Simulation summary

Crystal, Space group, Method, Density of states within about 0.4 eV of the Fermi level [states/eV per atom], Shear modulus (Hill average) [GPa], Young's modulus (Hill average) [GPa], Energy relative to the P3121 structure [meV/atom], Poisson's ratio (Hill average), experiment
tellurium (Te), "P4/mmm, tetragonal", PBE+D3, 0.597, 10.33, 29.22, 24.89, 0.414, "Te (A8, P3121): shear modulus = 15.7 GPa; Te (P3121): Young's modulus = 41.369 GPa; Te (hexagonal, P3121): Poisson's ratio = 0.33"